First-principles data

* Mo2S3Se (P21/m): PBE+D3(BJ) ΔHf -0.93 eV per atom
* orthorhombic Cl1 Cu2 I1 (Amm2): rev-vdW-DF2 ΔHf -0.19 eV per atom